Calculated properties

Q: What does r2SCAN+U give for lithium cobalt fluoride (Li4CoF6) (Cmcm, No. 63)?
A: The Bader volume averaged over Li sites is 2.8 Å3, the Bader volume averaged over Co sites is 9.0 Å3 and the Bader volume averaged over F sites is 12.7 Å3.

Task: estimate the r2SCAN+rVV10 result for scandium telluride (Sc2Te3) (Immm, No. 71).
Answer: ΔE(VB1–VB2) 0.06 eV

Q: What does r2SCAN shifted to the HSE06 gap give for LiInP2O7 (P21)?
A: The long-wavelength refractive index is 1.59, the ε_∞ is 2.54, the n at 589 nm is 1.61, the birefringence in the long-wavelength limit is 0.017, the birefringence at 589 nm is 0.018 and the Abbe value is 73.

Task: estimate the r2SCAN+U+rVV10 result for CsKCo2Br8 (P-1).
Answer: effective mass of holes at 11° to the c-axis 2.9 mₑ, hole effective mass at 10° from the b axis 7.6 mₑ and m_h* (10° from a*) 9.0 mₑ

Q: What does r2SCAN+rVV10 give for C12H11ClN4O2 (P-1, No. 2)?
A: The per-atom electron population of the occupied C(2p) states is 2.6, the VBM-referenced center of mass of the occupied C 2p partial DOS is -5.16 eV, the per-atom electron population of the occupied H(1s) states is 0.7, the VBM-referenced center of mass of the occupied H 1s partial DOS is -5.51 eV, the per-atom electron population of the occupied O(2p) states is 4.6 and the VBM-referenced center of mass of the occupied O 2p partial DOS is -3.67 eV.

Q: What does r2SCAN+U give for strontium zinc manganese fluoride (SrZn2MnF8) (I-4, No. 82)?
A: The density of states effective mass for electrons is 0.32 mₑ, the CB effective density of states at 300 K is 4.5e+18 cm⁻³, the energy of the next same-spin conduction band above the lowest conduction band is 3.94 eV, the energy offset to the CBM of the other spin channel is 0.30 eV, the hole effective mass is 13 mₑ and the density-of-states mass m_d* for holes is 13 mₑ.

Q: What does r2SCAN give for intermetallic Y6Ru5Ag (Immm, No. 71)?
A: The Y 4d partial density of states at the Fermi level per eV per Y atom is 0.40, the Ru 4d partial density of states at the Fermi level per eV per Ru atom is 0.48 and the Ag 4d partial density of states at the Fermi level per eV per Ag atom is 0.046.

Q: What does r2SCAN+U give for barium manganese molybdenum oxide (BaMnMo2O8) (R-3, No. 148)?
A: The B_0 is 48 GPa.

Q: What does r2SCAN give for strontium rhodium ruthenium oxide (Sr3RhRu2O9) (P-3m1, No. 164)?
A: The enthalpy of formation is -1.97 eV/atom.

Task: estimate the r2SCAN+U result for Li4Cr3Sn2V3O16 (P1, No. 1).
Answer: magnitude of m_s(Cr) with SOC 2.40 μ_B

Task: estimate the r2SCAN+U+rVV10 result for indium titanium vanadium bromide (InTiVBr6) (C2, No. 5).
Answer: formation energy relative to the convex hull 40 meV atom⁻¹ and density 4.15 g/cc

Q: What does r2SCAN give for SrHAsO4 (P2/c, No. 13)?
A: The m_e* is 0.47 mₑ.

Task: estimate the r2SCAN result for lanthanum gallium germanide (La3Ga4Ge4) (P2/m, No. 10) (remark: metallic, and in good metals electrons carry most of the heat).
Answer: B/G 1.34, longitudinal acoustic velocity 4.64 km/s, transverse sound velocity 2.83 km/s, v_m 3.13 km/s, Debye characteristic temperature 325 K and minimal lattice thermal conductivity (k_min) 0.70 W/(m·K)

Q: What does r2SCAN give for calcium zinc arsenide (CaZn2As2) (P-3m1, No. 164)?
A: The magnitude of the Zn quadrupole coupling constant is 2.92 MHz, the highest zero-field quadrupole resonance frequency of the Zn nuclei is 0.876 MHz, the V_zz(As) is -1.42 ×10²¹ V/m², the As quadrupolar asymmetry parameter η_Q is 0.00, the magnitude of the As quadrupole coupling constant is 10.7 MHz and the highest zero-field quadrupole resonance frequency of the As nuclei is 5.34 MHz.

Task: estimate the HSE06 result for Cm(NO3)(OH)2 (P21, No. 4).
Answer: theoretical band-gap energy 4.92 eV

Task: estimate the HSE06 result for In4AlS6 (Cc).
Answer: theoretical E_g^SOC 0.00 eV

Task: estimate the r2SCAN result for Sc4AlN2S (P-6m2, No. 187).
Answer: ε′(633 nm) 4.9 and imaginary part of the dielectric function at 633 nm 10

Q: What does HSE06 give for zinc indium chromium oxide (ZnIn2CrO6) (P1, No. 1)?
A: The largest absolute integrated magnetization in any Cr atomic sphere is 1.69 μ_B.

Q: What does r2SCAN give for CsClF2 (Pnnm, No. 58)?
A: The theoretical band-gap energy is 4.29 eV.

Q: What does r2SCAN give for manganese iron silicide (Mn3FeSi4) (R3, No. 146)?
A: The plasma frequency is 1.89 eV, the root-mean-square Fermi velocity is 2.39 ×10⁵ m/s, the electrical resistivity times electron MFP is 35.3 ×10⁻¹⁶ Ω m², the lowest Drude plasma frequency is 1.88 eV, the maximum plasma frequency is 1.91 eV and the ρλ along the most favorable axis is 32.9 ×10⁻¹⁶ Ω m².

Q: What does r2SCAN+U give for VS3O9 (Cc, No. 9)?
A: The stiffness matrix element C46 is -5.4 GPa.

Task: estimate the r2SCAN+rVV10 shifted to the HSE06 gap result for rubidium strontium antimonide (RbSrSb) (Pnma, No. 62).
Answer: long-wavelength refractive index 2.52, ε_∞ 6.33, n at 589 nm 3.06, birefringence in the long-wavelength limit 0.028, birefringence at 589 nm 0.139 and threshold energy for direct absorption of 1 per micrometer 2.20 eV

Q: What does r2SCAN+U give for sodium neptunium oxide (Na2Np2O7) (C2/m, No. 12)?
A: The atomic volume is 14.2 Å³/atom.

Task: estimate the r2SCAN+rVV10 result for C13H10Br2N2 (C2/c).
Answer: m_e* 2.90 mₑ